DFT results

Mg1 Rh1 Sr1 (space group I4/mmm, No. 139)
functional: r²SCAN
average Bader volume per Sr atom: 22.4 Å³
average Bader volume per Mg atom: 7.8 Å³
average Bader volume per Rh atom: 42.8 Å³